DFT (PBEsol) run on Rh_6 on Si(111):CH₃, one CH₃ per outermost Si atom, putative global minimum, unreacted with the surface (remark: the same calculation in r2SCAN+rVV10 missed its lab check; may include a change of the surface itself; rests on an intact structure that is metastable against reacting with the surface) finished: formation energy per atom with respect to bulk metal = 2.60 eV, Eb = (E_slab + n E_atom − E_cluster/slab)/n = 4.07 eV, fragmentation energy, N → 3 + 3 atoms, both fragments adsorbed = 3.97 eV
r2SCAN+rVV10 run on a 4-atom Co cluster on Ir(111), lowest form found, unreacted with the surface (remark: this method missed its lab check; the reference is hcp Co, though this method puts fcc lower) finished: formation energy per atom with respect to bulk metal = 0.56 eV
r2SCAN+rVV10 run on supported W_6 cluster on NH₂- and NH-covered β-Si₃N₄(101̄0) (4.5 and 4.5 per nm², respectively), putative global minimum, unreacted with the surface (remark: this method missed its lab check; rests on an intact structure that is metastable against reacting with the surface) finished: formation energy per atom with respect to bulk metal = 3.28 eV, Eb = (E_slab + n E_atom − E_cluster/slab)/n = 5.08 eV, fragmentation energy, N → 4 + 2 atoms, both fragments adsorbed = 6.91 eV, fragmentation energy, N → 3 + 3 atoms, both fragments adsorbed = 7.39 eV
DFT (PBEsol) run on Cu2 supported on trimethylsilylated α-cristobalite SiO₂(101) with OSiMe3 and OH surface densities of 2.4 and 2.4 nm⁻², respectively, putative global minimum, unreacted with the surface (remark: the same calculation in r2SCAN+rVV10 missed its lab check; may include a change of the surface itself; an atom lies within the surface) finished: formation energy per atom with respect to bulk metal = 2.10 eV, Eb = (E_slab + n E_atom − E_cluster/slab)/n = 1.98 eV
RPBE run on Pd ad-cluster of 4 atoms on Ru(0001), putative global minimum, unreacted with the surface (remark: the same calculation in r2SCAN+rVV10 missed its lab check; a larger cell may hold a lower, longer shape; this method wrongly makes the bulk metal magnetic) finished: formation energy per atom with respect to bulk metal = -0.13 eV
r2SCAN+rVV10 run on Pd ad-cluster of 6 atoms on Mo(110), putative global minimum, unreacted with the surface (remark: this method missed its lab check; this method wrongly makes the bulk metal magnetic) finished: formation energy per atom with respect to bulk metal = -0.53 eV
DFT (PBEsol) run on 4-atom nickel cluster on an unsupported MoS₂ monolayer with one out of 16 upper-layer S atoms missing, putative global minimum, unreacted with the surface (remark: the same calculation in r2SCAN+rVV10 missed its lab check) finished: formation energy per atom with respect to bulk metal = 0.95 eV, Eb = (E_slab + n E_atom − E_cluster/slab)/n = 4.51 eV
DFT (PBEsol) run on Pt_2 on clean Ge(100)-p(2×2) with buckled dimers, most stable structure found, including reactions with the surface (remark: the same calculation in r2SCAN+rVV10 missed its lab check; may include a change of the surface itself; it reacts with the surface, and a lower structure may well be missing) finished: formation energy per atom with respect to bulk metal = 0.14 eV
DFT (PBEsol) run on adsorbed palladium cluster of 5 atoms on the clean Ti-terminated TiN(111) surface, putative global minimum, unreacted with the surface (remark: the same calculation in r2SCAN+rVV10 missed its lab check; includes a change of the slab's own moment; a larger cell may hold a lower, longer shape; the slab's magnetism may be an artefact) finished: formation energy per atom with respect to bulk metal = -0.80 eV, Eb = (E_slab + n E_atom − E_cluster/slab)/n = 5.25 eV, fragmentation energy, N → 3 + 2 atoms, both fragments adsorbed = 0.47 eV
r2SCAN+rVV10 run on Ni_4/m-HfO₂(1̄11) (clean surface), putative global minimum, unreacted with the surface (remark: this method missed its lab check) finished: formation energy per atom with respect to bulk metal = 1.66 eV, Eb = (E_slab + n E_atom − E_cluster/slab)/n = 3.19 eV, fragmentation energy, N → 2 + 2 atoms, both fragments adsorbed = 1.10 eV
DFT (PBEsol) run on supported Ir_6 cluster on bare IrO₂(110), putative global minimum, unreacted with the surface (remark: the same calculation in r2SCAN+rVV10 missed its lab check; the thin slab distorts) finished: formation energy per atom with respect to bulk metal = 1.68 eV, Eb = (E_slab + n E_atom − E_cluster/slab)/n = 6.69 eV, fragmentation energy, N → 4 + 2 atoms, both fragments adsorbed = 2.11 eV, fragmentation energy, N → 3 + 3 atoms, both fragments adsorbed = 3.35 eV
rev-vdW-DF2 run on adsorbed W2 cluster on the basal plane of monolayer 1T-PtSe₂, putative global minimum, unreacted with the surface (remark: the same calculation in r2SCAN+rVV10 missed its lab check; rests on an intact structure that is metastable against reacting with the surface; the flat form isn't level) finished: formation energy per atom with respect to bulk metal = 4.69 eV, Eb = (E_slab + n E_atom − E_cluster/slab)/n = 4.04 eV
r2SCAN+rVV10 run on cluster of 6 Ru atoms on the clean β-Mo₂N(001) surface, putative global minimum, unreacted with the surface (remark: this method missed its lab check; a larger cell may hold a lower, longer shape; the slab's magnetism may be an artefact) finished: formation energy per atom with respect to bulk metal = 1.24 eV, Eb = (E_slab + n E_atom − E_cluster/slab)/n = 5.43 eV